DFT results

* Sc2RuAu [Fm-3m], (331) surface: r2SCAN vacuum work function 3.72 eV
* monoclinic TiTe<sub>3</sub>(100) slab [No. 11]: r²SCAN+rVV10 vacuum work function 4.62 eV
* tetragonal W<sub>2</sub>B(112) slab [No. 140]: r2SCAN vacuum work function 4.20 eV
* fluorite-type PtIn<sub>2</sub>(110) slab: r2SCAN vacuum work function 4.42 eV
* hexagonal TaCu<sub>2</sub>(11-20) slab [No. 191]: r2SCAN vacuum work function 5.14 eV
* Ta2CoB2 [Immm], (011) surface: r2SCAN vacuum work function 3.82 eV
* trigonal VFe<sub>3</sub>Si<sub>2</sub>(11-20) slab [No. 164]: r2SCAN vacuum work function 4.60 eV
* LaPd2Al2 [P4/nmm], (103) surface: r2SCAN vacuum work function 3.76 eV
* orthorhombic MoCoP(012) slab [No. 62]: r2SCAN vacuum work function 4.33 eV
* Th3Ni2B2C3 [I4/mmm], (110) surface, no spin: r2SCAN vacuum work function 3.00 eV
* hexagonal DyMgIn(30-31) slab [No. 189]: r2SCAN vacuum work function 3.77 eV
* Heusler Pd<sub>2</sub>MnSn(211) slab: r2SCAN vacuum work function 4.38 eV